Computed values

GdLa₂O₃, slab model of the (101̄0) surface, thickness ≈ 9 Å, indices referred to the ordered cell, Y substituted for the outermost La / DFT (PBEsol) / WF: 3.36 eV
FeCo₄Ga₅(110) surface [No. 123], film thickness 8.0 Å / r2SCAN meta-GGA (remark: doubtful) / WF: 4.66 eV
TaCo2Al [Fm-3m], (110) surface, 6.2 Å film / HISS (remark: doubtful) / WF: 4.75 eV
Sc₂ZrIn, slab model of the (100) surface, thickness ≈ 13 Å, indexed as {110} in the underlying tetragonal cell, Ti substituted for the outermost Sc / DFT-LDA / WF: 3.93 eV
HfGeTe(100) surface [No. 129], film thickness 5.8 Å / SOGGA / WF: 4.34 eV
HfVGa(100) surface [No. 129], film thickness 3.7 Å / DFT-LDA / WF: 4.14 eV
WPt4Cu3 [I4/mmm], (100) surface, 9.7 Å film / r2SCAN+SOC / WF: 5.13 eV
Co₃Ni₈(100) surface [No. 12], film thickness 7.5 Å / DFT (PBEsol) / WF: 4.79 eV